wurtzite GaN (P63mc), Mn_Ga-Zn_Ga, charge -1, spin 2, about Cs symmetry, nucleus: Ga with 4 N at 1.92 to 1.96 Å, 3.16 Å from the atom with the most spin, mean of 2 alike by HSE06 (remark: the isotropic part lacks core polarization) -> ⁶⁹Ga isotropic hyperfine coupling 10.1 MHz, b(⁶⁹Ga) (axial hf term, A∥ = a + 2b) 0.73 MHz
beta-Ga2O3 (C2/m), Ca_Ga-Zr_Ga, charge +1, spin 1/2, on the Ga site with 6 O at a mean 2.00 Å and the Ga site with 6 O at a mean 2.00 Å, about C1 symmetry, nucleus: Ga with 6 O at 1.93 to 2.07 Å, 2.07 Å from the atom with the most spin by PBEsol on HSE06 geometries (remark: the isotropic part lacks core polarization) -> ⁶⁹Ga isotropic hyperfine coupling -36.6 MHz, b(⁶⁹Ga) (axial hf term, A∥ = a + 2b) -0.34 MHz